Calculated properties

[DFT (PBEsol)] AuPd2Y3Mg3(10-10) (P-62m), 12.9 Å thin film: calculated band gap = 0.00 eV